Calculations on the (001) surface of TiB (Pnma) (6.8 Å film) with GGA-PBEsol yield a surface energy γ of 3.42 J/m^2.
With GGA-PBEsol, we obtain for Zr$_2$Ti$_3$Nb (P-6m2) a density of electronic states g(E) within roughly 0.4 eV on either side of the Fermi level of 1.276 states/eV per atom.
Calculations on a neutral S vacancy (site 1 of 2) in Cu2In2S3Se (C2) (32-atom cell, from the pure elements) with GGA-PBEsol yield a ΔE$_f$ of 2.02 eV.
Calculations on the MoCo$_2$B$_4$ (100) surface (Immm) (d$_{slab}$ = 4.5 Å) with GGA-PBE yield a surface energy γ of 3.09 J/m^2.